DFT results

According to r2SCAN meta-GGA, Hf3NiPd3As4 (Pm) has a shortest Ni–As distance of 2.40 Å, a shortest Pd–As distance of 2.45 Å and a shortest Hf–As distance of 2.63 Å.
At the r2SCAN meta-GGA level, YSc5Pd6 (Cmmm) shows a shortest Sc–Pd distance of 2.81 Å and a shortest Y–Pd distance of 2.94 Å.
According to r2SCAN meta-GGA, K2Li14Pb3O14 (Immm) has a shortest Li–O distance of 1.87 Å, a shortest Pb–O distance of 2.13 Å and a shortest K–O distance of 3.00 Å.
At the r2SCAN+rVV10 level, BaMg2BiSb (P3m1) shows a shortest Mg–Sb distance of 2.89 Å, a shortest Mg–Bi distance of 2.94 Å and a shortest Ba–Sb distance of 3.53 Å.
According to r2SCAN meta-GGA, SrCuPu2N4 (Cmcm) has a shortest Cu–N distance of 1.95 Å, a shortest Pu–N distance of 2.24 Å and a shortest Sr–N distance of 2.63 Å.
According to r2SCAN+rVV10, K3TlPa2Te6 (C2/m) has a shortest Pa–Te distance of 2.93 Å, a shortest Tl–Te distance of 3.37 Å and a shortest K–Te distance of 3.39 Å.
At the r2SCAN meta-GGA level, ordered PdGe0.75Si0.25 (Pm) shows a shortest Pd–Si distance of 2.42 Å and a shortest Pd–Ge distance of 2.49 Å.
According to r2SCAN meta-GGA, BaCuSn2 (Cmcm) has a shortest Cu–Sn distance of 2.72 Å and a shortest Ba–Sn distance of 3.47 Å.